| Compound | Space group | Case | Method | Mean atomic volume [Å³/atom] |
|---|---|---|---|---|
| Li2TaOsO6 | R3 | - | PET-OMat-S (machine-learned potential) | 10.6 |
| ordered Hf0.25Zr0.25Ti0.5O2 | C2/m | +1% (100) biaxial strain | PBEsol | 11.5 |